We ran r2SCAN meta-GGA on hexagonal HfFe6Ge6 (10-10) (No. 191) and found that its E_surf is 1.49 J/m^2.